InTi2Te4 (P2/m, no. 10) | MACE-MPA-0 (machine-learned potential) | volume: 31.1 Å^3/atom
Al3CuCo2 (P4/mmm, no. 123), under biaxial strain of +0.75% in the (100) plane | PBEsol | electronic DOS in a window of about ±0.2 eV centered on the Fermi energy: 0.414 states/eV per atom | total energy per atom referenced to zero strain: 1.150 meV/atom | ⟨σ_∥⟩ (tension positive): 2.012 GPa
IrY6S12 (R-3, no. 148) | MACE-MPA-0 (machine-learned potential) | formation enthalpy: -1.55 eV atom⁻¹
Co8MoNb2Ta (P3m1, no. 156) | MACE-MPA-0 (machine-learned potential) | formation enthalpy: -0.14 eV atom⁻¹
In3Al3Se2S4 (P1, no. 1) | HSE06 | calculated band gap: 0.81 eV
Ni3Pd2PtCo4 (P4mm, no. 99), 10 GPa | PBEsol | relative volume change: -3.877 %
AgC2N3 (Pnma, no. 62), under biaxial strain of +3% in the (001) plane | r2SCAN | total energy per atom referenced to zero strain: 1.388 meV/atom | ⟨σ_∥⟩ (tension positive): 0.803 GPa
Bi4HgZnRb4Cs4 (C2/m, no. 12), 1.5 GPa | PBEsol | electron band mass: 0.23 m0
CuSc5Se6S2 (R3m, no. 160) | HSE06 | calculated minimum direct energy gap: 1.995 eV
WP (P6_3/mmc, no. 194) | AM05 (remark: doubtful: it includes the strain energy of another functional's geometry) | energy per atom referenced to the Pnma structure: 754.4 meV/atom
NiIr2 (P-3m1, no. 164), under biaxial strain of +1.5% in the (11-20) plane | PBEsol | calculated band gap: 0.00 eV
V7Ru (Im-3m) | LDA | electronic DOS in a window of about ±0.2 eV centered on the Fermi energy: 1.318 states/eV per atom